ordered Sn<sub>0.5</sub>Si<sub>0.5</sub>TiO<sub>4</sub> (Cmm2) / PBE / effective mass of electrons: 1.54 m_0
CsHgAs<sub>3</sub>O<sub>6</sub> (R3) / PBEsol / effective mass of electrons: 1.03 m_0